{"formula": "tetragonal KNaNdTaO₅", "sg": "P4/nmm", "case": "Zr_Nd, growth conditions giving the lowest defect formation energy", "xc": "r2SCAN with HSE06 band edges", "remark": "further charges may be stable", "formation energy at the VBM for charge state +1 [eV]": -2.37, "formation energy at the VBM for charge state 0 [eV]": 1.66, "formation energy at the VBM for charge state -1 [eV]": 6.80}
{"formula": "LuTaO4", "sg": "I41/a", "case": "interstitial Ta", "xc": "r2SCAN with HSE06 band edges", "remark": "further charges may be stable; From another starting structure this defect rearranged the whole cell, so a lower form exists, its energies are upper limits, and its levels may be wrong", "no. of unpaired e⁻ (charge +5)": 0.00, "no. of unpaired e⁻ (charge +3)": 0.00, "no. of unpaired e⁻ (charge +1)": 0.00, "no. of unpaired e⁻ (charge 0)": 1, "no. of unpaired e⁻ (charge -1)": 0.00}
{"formula": "monoclinic Bi₅O₇(NO₃)", "sg": "P2₁/c", "case": "v_O, defect on 4e at 0.48, 0.74, 0.72, at the chemical potentials of the phases the host would decompose to", "xc": "r2SCAN with HSE06 band edges", "remark": "further charges may be stable", "formation energy at the VBM for charge state +2 [eV]": -1.62, "formation energy at the VBM for charge state +1 [eV]": 0.87, "formation energy at the VBM for charge state 0 [eV]": 3.33}
{"formula": "tetragonal Li₄UO₅", "sg": "I4/m", "case": "Zn_Li", "xc": "r2SCAN with HSE06 band edges", "remark": "further charges may be stable", "donor level (+/0) above Ev [eV]": 2.82, "donor level (+/0) below Ec [eV]": 1.21}
{"formula": "orthorhombic Dy₂OS₂", "sg": "Pnma", "case": "F_S, growth environment most conducive to this defect, lattice site 4c (0.4, 0.25, 0.01)", "xc": "r2SCAN with HSE06 band edges", "remark": "further charges may be stable", "formation energy at the VBM for charge state +1 [eV]": -1.56}
{"formula": "hexagonal MnInO₃", "sg": "P6₃cm", "case": "(112̄0) surface, terminated by Mn₃O₅ over O, from the bulk band edges", "xc": "r2SCAN+U", "EA [eV]": 4.3}
{"formula": "rhombohedral ScIn₂Se₄", "sg": "R3̄m", "xc": "r2SCAN+rVV10", "lattice strain on going from bulk to free-standing monolayer [%]": -0.2, "d_interlayer (bulk) [angstrom]": 13.58, "minimum interatomic separation between neighbouring layers [angstrom]": 3.80}
{"formula": "monoclinic CrV₂S₄", "sg": "C2/m", "case": "(100) surface, terminated by a half-occupied layer of Cr over S", "xc": "r2SCAN meta-GGA", "sphere-integrated magnetic moment of the topmost chromium atoms [Bohr magnetons]": 3.03, "sphere-integrated magnetic moment of the topmost vanadium atoms [Bohr magnetons]": 1.67}